DFT results

We ran r2SCAN+rVV10 on rescaled r2SCAN geometries on S_i in W in Pm-3n, No. 223 (under 1 bar each of H2S and H2, if no compound forms) (remark: not checked against measurements) and found that its log10 of the solubility in S atoms per host atom (100 °C) is -57.8, its log10 of the solubility in S atoms per host atom (400 °C) is -33.4 and its log10 of the solubility in S atoms per host atom (800 °C) is -22.0.
We ran PBEsol on rescaled r2SCAN geometries on S_i in nickel silicide (Ni2Si) in Pnma, No. 62 (under 1 bar of S2, if no compound forms) (remark: not checked against measurements; the small cell strains the interstitial, raising its energy) and found that its log10 of the solubility in S atoms per host atom (100 °C) is -51.5, its log10 of the solubility in S atoms per host atom (400 °C) is -30.8 and its log10 of the solubility in S atoms per host atom (800 °C) is -21.1.
We ran r2SCAN+rVV10 on rescaled r2SCAN geometries on S_i in nickel silicide (Ni3Si) in Pm-3m, No. 221 (under 1 bar of S2, if no compound forms) (remark: not checked against measurements; the small cell strains the interstitial, raising its energy) and found that its log10 of the solubility in S atoms per host atom (100 °C) is -52.7, its log10 of the solubility in S atoms per host atom (400 °C) is -31.2 and its log10 of the solubility in S atoms per host atom (800 °C) is -21.2.
We ran r2SCAN+rVV10 on rescaled r2SCAN geometries on S bound to a monovacancy in Ru in P6_3/mmc, No. 194 (vacancies in equilibrium, under 1 bar each of H2S and H2, if no compound forms) (remark: not checked against measurements) and found that its log10 of the solubility in S atoms per host atom (100 °C) is -26.7, its log10 of the solubility in S atoms per host atom (400 °C) is -15.3 and its log10 of the solubility in S atoms per host atom (800 °C) is -9.9.